Q: What does GGA-PBEsol give for oxygen impurity at the CSL Σ3 (112)[1-10] symmetric tilt boundary in face-centred cubic iridium (Γ = 1/0.72 atoms/nm²) (remark: the same calculation in r2SCAN missed its lab check)?
A: The segregation energy at the most stable site, relative to a substitutional site in bulk Ir (negative = favorable segregation) is -0.87 eV.

Task: estimate the GGA-PBEsol result for Si at the Ir(111)/TaN(0001) coincidence interface with Ta-terminated WC-type TaN (area per solute 1.02 nm², supercell with 16:13 surface cells, rotation angle 13.9°, in-plane strains in TaN of 2.7% and 2.7%) (remark: not checked against measurements; an idealized interface, with no sites tried inside the TaN).
Answer: segregation energy at the most stable site, relative to a substitutional site in bulk Ir (negative = favorable segregation) -0.15 eV

Task: estimate the RPBE result for S at the coincidence interface of Ir(111) with N-terminated TiN(111) (one solute atom per 1.02 nm², matched at 16:13 surface cells, rotated by 13.9°, TiN strained by 0.8% and 0.8%) (remark: not checked against measurements; an idealized interface, with no sites tried inside the TiN).
Answer: segregation energy at the most stable site, relative to a substitutional site in bulk Ir (negative = favorable segregation) -2.21 eV